Computed values

When ordered Mo₁.₅W₀.₅N in Pmm2, no. 25 (-1% uniaxial strain along [001]) is calculated with PBEsol (remark: without LO-TO splitting), the highest Γ-point phonon frequency is 605 cm-1. We ran r²SCAN on TaCuGeSi in P4/nmm, no. 129 (on the lattice of HfCuGeSi) (remark: doubtful) and found that its room-temperature resistivity is 65.5 μΩ·cm. We ran r²SCAN on Bi₂SiO₅ in Cmc2₁, no. 36 (-1% biaxial strain in the (100) plane) and found that its distance from silicon to the furthest atom in its first coordination sphere is 1.660 Å and its lattice strain Δd/d_0 of the (100) planes is 0.710 %. When ordered Ga₀.₂Al₀.₈N in I4/m, no. 87 is calculated with PET-OMat-S+D3(BJ) (machine-learned potential), the average volume per atom is 8.5 Å³/atom. When ordered Sr₀.₅Ca₀.₅PtGeSi₂ in Amm2, no. 38 is calculated with MACE-MPA-0 (machine-learned potential), the formation energy is -0.64 eV per atom. We ran LAK on PbSi₃Ge₄ in R3m, no. 160 (-2.25% biaxial strain in the (0001) plane, other dimensions held) and found that its DOS near E_F (about ±0.2 eV) is 0.133 states/eV per atom. When Zr₃C₂Si in P6₃/mmc, no. 194 is calculated with PET-MAD-S 1.6 (machine-learned potential) (remark: without LO-TO splitting), the highest Γ-point phonon frequency is 625 cm-1. When CaPdLiZn in R3m, no. 160 is calculated with r²SCAN, the volumetric mass density is 4.456 g/cc, the mean nearest-neighbour distance is 2.665 Å, the cell parameter a is 4.378 Å, the cell length c is 14.74 Å and the average distance from the Li site to its 10 nearest neighbors is 2.875 Å. We ran r²SCAN on Ni₃AgAu₂In₆ in R3̄, no. 148 and found that its average volume per atom is 19.7 Å³/atom. We ran HISS on CaLaAu₄ in Imm2, no. 44 and found that its calculated energy band gap is 0.00 eV. When Cd₃Be₂S₄Se in R3m, no. 160 is calculated with MACE-MPA-0 (machine-learned potential), the average volume per atom is 21.8 Å³/atom. We ran PET-MAD-S 1.6 (machine-learned potential) on La₃ZnGa₂ in P4/mmm, no. 123 and found that its bulk elastic modulus is 47 GPa. When Na₂AgPO₄ in I4̄2m, no. 121 is calculated with HSE06, the calculated energy band gap is 3.39 eV. We ran PBEsol0+SOC on Mg₃Zn₃Se₅Te in P3m1, no. 156 and found that its average volume per atom is 25.0 Å³/atom. When Cd3MgS2Te2 in R3m is calculated with PBEsol, the lowest ω_opt(Γ) (< 0 if imaginary) is 24.63 cm-1. When Na2MnGeS4 in I-4 is calculated with r²SCAN, the formation energy is -1.04 eV per atom.